First-principles data

AgPd2Sn (#225), substitutional nickel on the palladium site, doped with 25% nickel | r2SCAN | average distance from the impurity site to the 8 nearest atoms 2.729 Å | relative change in mean atomic volume -3.169 %
Ba2InSr (#123), substitutional tin on the indium site, doped with 25% tin | r2SCAN | average distance from the impurity site to the 8 nearest atoms 3.607 Å
fluorite-type cobalt disilicide (#225), substitutional molybdenum on the cobalt site, 1 out of 8 | r2SCAN | average distance from the impurity site to the 8 nearest atoms 2.519 Å | relative change in mean atomic volume 2.983 %
Co5Fe7Ni2 (#123), substitutional aluminum on the cobalt site (site 2 of 3), doped with 20% aluminum | r2SCAN | average distance from the impurity site to the 8 nearest atoms 2.558 Å | relative change in mean atomic volume 1.487 %
CaF2-type nickel disilicide, substitutional sodium on the nickel site, 1 out of 8 | r2SCAN | average distance from the impurity site to the 8 nearest atoms 2.598 Å | relative change in mean atomic volume 5.687 %
Ca2FeO6Pb (#14), substitutional lithium on the calcium site, 1 out of 8 | HSE06 (remark: not the ground state; doubtful: the result may have an error that comes from the set-up or the analysis) | average distance from the impurity site to the 8 nearest atoms 2.558 Å
Ag2SeTe2 (#2), substitutional manganese on the silver site (next to 3 Ag and 5 Te), 1 out of 12 | PBEsol | average distance from the impurity site to the 8 nearest atoms 3.065 Å | relative change in mean atomic volume 4.476 %
monoclinic lanthanum oxyorthosilicate, substitutional scandium on the lanthanum site (8-fold site), 1 out of 8 | HSE06 (remark: doubtful: the result may have an error that comes from the set-up or the analysis) | average distance from the impurity site to the 8 nearest atoms 2.361 Å